orthorhombic Ba1 Cu6 Ge2 S8 (space group Pbcm), copper antisite on the barium site, in the growth regime where the defect forms most readily; r2SCAN with HSE06 band edges; formation energy with Fermi level in mid gap: 0.88 eV
tetragonal As4 Cd1 Mg1 Sn2 (space group I$\bar{4}$), indium substituting for cadmium, in the growth regime where the defect forms most readily; r2SCAN+rVV10 with HSE06 band edges (remark: further charges may be stable); formation energy with Fermi level in mid gap: -0.15 eV
Cu2Al2Te3Se (space group C2), interstitial H, in the growth that favours it most; r2SCAN+rVV10 with HSE06 band edges; formation energy with Fermi level in mid gap: 1.45 eV
rhombohedral Ca1 Mg1 Se2 (space group R$\bar{3}$m), lithium substituting for magnesium, in the growth regime where the defect forms most readily; r2SCAN with HSE06 band edges (remark: further charges may be stable); formation energy with Fermi level in mid gap: -0.48 eV
CsK2Sb (space group Fm-3m), Sn on Sb's site, in the growth that favours it most; r2SCAN+rVV10 with HSE06 band edges; formation energy with Fermi level in mid gap: 0.42 eV
Cd3SeS2 (space group Fdd2), N on Se's site, in the growth that favours it most; r2SCAN+rVV10 with HSE06 band edges (remark: further charges may be stable); formation energy with Fermi level in mid gap: 3.01 eV
tetragonal Be1 Se4 Zn3 (space group I$\bar{4}$2m), selenium interstitial, in the growth regime where the defect forms most readily; r2SCAN with HSE06 band edges; formation energy with Fermi level in mid gap: 2.53 eV
monoclinic Al2 Cs3 Sb3 (space group P2$_{1}$/m), cesium vacancy, 2e site at (0.35, 0.25, 0.94), most favorable growth conditions for the defect; r2SCAN+rVV10 with HSE06 band edges; formation energy with Fermi level in mid gap: 0.48 eV